{"compound": "Sc2GeHfO6", "space_group": "R-3, No. 148", "system": "3 GPa", "method": "PET-OMat-S (machine-learned potential)", "mean atomic volume [Å3/atom]": 13.2}
{"compound": "PbHg4S5", "space_group": "Imm2", "system": "-1% biaxial strain in the (100) plane", "method": "DFT (PBE)", "CBM effective mass [m_0]": 0.54}
{"compound": "ReMoS2Se2", "space_group": "P3m1, No. 156", "method": "r2SCAN meta-GGA", "remark": "doubtful: it includes the strain energy of another functional's geometry", "enthalpy of formation [eV per atom]": -0.54}
{"compound": "Mg3H4Se5", "space_group": "P-3m1", "method": "PBE+D3(BJ)", "mean atomic volume [Å3/atom]": 18.0}
{"compound": "HfZr2TiO8", "space_group": "Pm", "system": "+2.4% biaxial strain in the (001) plane", "method": "DFT (PBEsol)", "computed band gap [eV]": 3.03}
{"compound": "AlLuLa2O6", "space_group": "C2/m, No. 12", "system": "-0.8% strain applied along the [001] axis", "method": "DFT-LDA", "mean atomic volume [Å3/atom]": 12.3}
{"compound": "ordered SnS0.5Se0.5", "space_group": "Pmn21, No. 31", "system": "uniaxial [001] strain of +1%, laterally clamped", "method": "rev-vdW-DF2", "average nearest-neighbour interatomic distance [angstrom]": 2.715, "shortest S–neighbor distance in the first coordination shell [angstrom]": 2.640, "distance from sulfur to the furthest atom in its first coordination sphere [angstrom]": 2.711}
{"compound": "HfZr3S8", "space_group": "Amm2", "method": "r2SCAN meta-GGA", "enthalpy of formation [eV per atom]": -1.57}
{"compound": "ordered In0.25Ga0.75N", "space_group": "P3m1, No. 156", "system": "same cell size and shape as InAl3N4", "method": "r2SCAN meta-GGA", "harmonic average of the effective mass of holes over crystal directions [m_0]": 0.550}
{"compound": "MnNi2GaSn", "space_group": "Pnma", "method": "DFT (PBE)", "magnetization M [μB/atom]": 0.00}
{"compound": "TaReS2Se2", "space_group": "P3m1", "method": "rev-vdW-DF2", "enthalpy of formation [eV per atom]": -0.64}
{"compound": "InTi2C", "space_group": "P63/mmc, No. 194", "system": "+1.5% (11-20) biaxial strain", "method": "DFT (PBEsol)", "computed band gap [eV]": 0.00, "expt.": "unstrained InTi2C (P63/mmc): band gap = 0 eV (a metal, no gap)"}